DFT results

Formula; Case; Method; Remark; Result
surface reaction SiHI_ads → SiH_ads + I_ads on C54-type TiSi2(131) terminated by both Si and Ti atoms (axis convention a < b < c); -; harmonic transition-state theory on RPBE//rev-vdW-DF2; -; "log10 of the forward rate constant in s⁻¹ at 200 °C 12.2; log10 of the forward rate constant in s⁻¹ at 300 °C 12.3; log10 of the forward rate constant in s⁻¹ at 400 °C 12.3; log10 k_b (s⁻¹ per site, unit coverages) at 300 °C 7.6"
reaction CH* → C* + H* on Si-terminated PtSi(011) (axes b < a < c); -; harmonic transition-state theory on rev-vdW-DF2; "this method missed its lab check on barriers; the surface itself rearranges"; "log10 of the forward rate constant in s⁻¹ at 200 °C -7.6; log10 of the forward rate constant in s⁻¹ at 300 °C -4.0; log10 of the forward rate constant in s⁻¹ at 400 °C -1.4; log10 k_b (s⁻¹ per site, unit coverages) at 300 °C 1.2"
the reaction Mo(C6H6)* + O* → Mo* + cyclo[CH(O)CHCHCHCHCH]* on Mo(321); -; harmonic transition-state theory on optB88-vdW//rev-vdW-DF2; "the same calculation in rev-vdW-DF2 missed its lab check on barriers; the barrier may be far too high, as the path may not begin at the reactant's lowest pose; only an estimate, as no saddle converged"; "log10 of the forward rate constant in site⁻¹ s⁻¹ at 200 °C and unit coverages -12.6; log10 of the forward rate constant in site⁻¹ s⁻¹ at 300 °C and unit coverages -8.0; log10 of the forward rate constant in site⁻¹ s⁻¹ at 400 °C and unit coverages -4.8; log10 k_b (s⁻¹ per site, unit coverages) at 300 °C 7.4"
surface reaction HCN(a) → CH(a) + N(a) on Ru(0001) at a pre-existing CH coverage of 9.8 nm⁻²; slab area 1.02 × 10⁻¹⁴ cm² per cell; harmonic transition-state theory on optB88-vdW//rev-vdW-DF2; the same calculation in rev-vdW-DF2 missed its lab check on clean surfaces' barriers; "log10 of the forward rate constant in s⁻¹ at 200 °C 3.9; log10 of the forward rate constant in s⁻¹ at 300 °C 5.5; log10 of the forward rate constant in s⁻¹ at 400 °C 6.6; log10 k_b (s⁻¹ per site, unit coverages) at 300 °C 0.3"
the reaction SiSiSi* → Si2* + Si* on Rh(111); -; harmonic transition-state theory on RPBE//rev-vdW-DF2; an adsorbate's atoms are at most weakly bonded to each other; "log10 of the forward rate constant in s⁻¹ at 200 °C 10.9; log10 of the forward rate constant in s⁻¹ at 300 °C 11.2; log10 of the forward rate constant in s⁻¹ at 400 °C 11.4; log10 k_b (s⁻¹ per site, unit coverages) at 300 °C 10.8"
the reaction Al(C2H5)2* + CuCl* → Al(C2H5)2Cl* + Cu* on Al-terminated θ-CuAl2(001); -; harmonic transition-state theory on RPBE//rev-vdW-DF2; -; "log10 of the forward rate constant in site⁻¹ s⁻¹ at 200 °C and unit coverages 7.1; log10 of the forward rate constant in site⁻¹ s⁻¹ at 300 °C and unit coverages 8.0; log10 of the forward rate constant in site⁻¹ s⁻¹ at 400 °C and unit coverages 8.7"
reaction Al(CH3CH(CH2)CH3)3* → Al(CH3CH(CH2)CH3)2* + CH3CH(CH2)CH3* on Al-terminated Al3Ti(110); -; harmonic transition-state theory on optB88-vdW//rev-vdW-DF2; the same calculation in rev-vdW-DF2 missed its lab check on barriers; "log10 of the forward rate constant in s⁻¹ at 200 °C 12.0; log10 of the forward rate constant in s⁻¹ at 300 °C 12.2; log10 of the forward rate constant in s⁻¹ at 400 °C 12.2; log10 k_b (s⁻¹ per site, unit coverages) at 300 °C 7.7; common logarithm of the reaction probability per molecule striking the surface from the gas at 300 °C 0.0"
CH3CH(CH3)N(ads) → CH3C(CH3)N(ads) + H(ads) on NiAl(110) with mixed Al/Ni termination; -; harmonic transition-state theory on RPBE//rev-vdW-DF2; -; "log10 of the forward rate constant in s⁻¹ at 200 °C 3.7; log10 of the forward rate constant in s⁻¹ at 300 °C 5.3; log10 of the forward rate constant in s⁻¹ at 400 °C 6.4; log10 k_b (s⁻¹ per site, unit coverages) at 300 °C 7.6"
the reaction CH2OH* → CH2* + OH* on Pt(111); -; harmonic transition-state theory on RPBE//rev-vdW-DF2; -; "log10 of the forward rate constant in s⁻¹ at 200 °C -1.6; log10 of the forward rate constant in s⁻¹ at 300 °C 1.0; log10 of the forward rate constant in s⁻¹ at 400 °C 2.9; log10 k_b (s⁻¹ per site, unit coverages) at 300 °C 8.6"
NH* + O* → OH* + N* on the silicon-terminated (111) surface of NiSi2; -; harmonic transition-state theory on r2SCAN+rVV10//rev-vdW-DF2; "the same calculation in rev-vdW-DF2 missed its lab check on barriers; a lower minimum lies just before the saddle"; "log10 of the forward rate constant in site⁻¹ s⁻¹ at 200 °C and unit coverages 13.0; log10 of the forward rate constant in site⁻¹ s⁻¹ at 300 °C and unit coverages 13.1; log10 of the forward rate constant in site⁻¹ s⁻¹ at 400 °C and unit coverages 13.1"
reaction IrO(EtCp)* → Ir(EtCp)* + O* on Ir(211); -; harmonic transition-state theory on r2SCAN+rVV10//rev-vdW-DF2; the same calculation in rev-vdW-DF2 missed its lab check on barriers; "log10 of the forward rate constant in s⁻¹ at 200 °C 8.8; log10 of the forward rate constant in s⁻¹ at 300 °C 9.5; log10 of the forward rate constant in s⁻¹ at 400 °C 10.0; log10 k_b (s⁻¹ per site, unit coverages) at 300 °C 0.8"
the reaction MoBr4* + H* → MoBr3* + HBr* on Si-terminated tetragonal MoSi2(112); -; harmonic transition-state theory on RPBE//rev-vdW-DF2; "only an estimate, as no saddle converged; further bonds break past the saddle"; "log10 of the forward rate constant in site⁻¹ s⁻¹ at 200 °C and unit coverages -1.9; log10 of the forward rate constant in site⁻¹ s⁻¹ at 300 °C and unit coverages 0.7; log10 of the forward rate constant in site⁻¹ s⁻¹ at 400 °C and unit coverages 2.6; log10 k_b (s⁻¹ per site, unit coverages) at 300 °C -3.9"
*MoO(OH)Br2 → *MoOBr2 + *OH on β-Mo2N(001) (Mo/N-terminated); -; harmonic transition-state theory on r2SCAN+rVV10//rev-vdW-DF2; the same calculation in rev-vdW-DF2 missed its lab check on barriers; "log10 of the forward rate constant in s⁻¹ at 200 °C 2.6; log10 of the forward rate constant in s⁻¹ at 300 °C 4.5; log10 of the forward rate constant in s⁻¹ at 400 °C 5.8; log10 k_b (s⁻¹ per site, unit coverages) at 300 °C 12.0"
reaction Ni(EtCp)2* + H* → Ni(EtCp)* + EtCpH* on Ni/Si-terminated NiSi(111); EtCpH: 1-ethylcyclopentadiene; harmonic transition-state theory on RPBE//rev-vdW-DF2; "the path may rise further; only an estimate, as no saddle converged"; "log10 of the forward rate constant in site⁻¹ s⁻¹ at 200 °C and unit coverages -7.1; log10 of the forward rate constant in site⁻¹ s⁻¹ at 300 °C and unit coverages -3.6; log10 of the forward rate constant in site⁻¹ s⁻¹ at 400 °C and unit coverages -1.1; log10 k_b (s⁻¹ per site, unit coverages) at 300 °C -15.8"
surface step CH3CH2CH(ads) → CH3CH2C(ads) + H(ads) on CsCl-structured RuSi(110) with mixed Ru/Si termination; -; harmonic transition-state theory on optB88-vdW//rev-vdW-DF2; the same calculation in rev-vdW-DF2 missed its lab check on barriers; "log10 of the forward rate constant in s⁻¹ at 200 °C 11.4; log10 of the forward rate constant in s⁻¹ at 300 °C 11.7; log10 of the forward rate constant in s⁻¹ at 400 °C 11.9; log10 k_b (s⁻¹ per site, unit coverages) at 300 °C 9.4"
surface reaction NH3* + I* ⟶ NH2* + HI* on the Al/Sc-terminated Al3Sc(111) slab; -; harmonic transition-state theory on rev-vdW-DF2; this method missed its lab check on barriers; "log10 of the forward rate constant in site⁻¹ s⁻¹ at 200 °C and unit coverages -3.7; log10 of the forward rate constant in site⁻¹ s⁻¹ at 300 °C and unit coverages -1.0; log10 of the forward rate constant in site⁻¹ s⁻¹ at 400 °C and unit coverages 0.9; log10 k_b (s⁻¹ per site, unit coverages) at 300 °C 10.4"